Formula	Space group	System	Method	Remark	Result	experiment
C40 niobium disilicide (0001) surface	-	11.0 Å thick film	LDA	-	density of states within about 0.2 eV of the Fermi energy 0.774 states/eV per atom	-
zinc-blende SiGe (110) surface	-	7.9-Å-thick slab passivated with hydrogen	HSE06@PBE	-	calculated bandgap energy 1.9 eV	Si0.5Ge0.5 (alloy, amorphous): optical gap 1.45 eV (film, hydrogenated a-Si,Ge:H, about 50 at.% Ge, glow discharge, Tauc plot)
KO3Cl phase II (11-20) surface	-	11.4 Å thick film	r2SCAN	-	⟨dNN⟩ 1.751 Å; extent of the slab's atomic coordinates along the surface normal 10.37 Å; smallest interatomic separation 1.489 Å	-
InAl2P3	Imm2	neutral P vacancy (next to 3 Al and 1 In), 30-atom cell, from the pure elements	revPBE	doubtful: it includes the strain energy of another functional's geometry	energy of formation 3.5 eV	-